formula; theory; closest Ni-C separation between the central atom and its ligands [Å]; r_max(Ni–C), central atom to ligand [Å]; q(Ni) of the central atom, IAO [e]; Bader partial charge on the Ni centre [e]
gaseous Ni(MeCp)2; PBE0-D3(BJ); 2.175; 2.187; 1.16; 0.84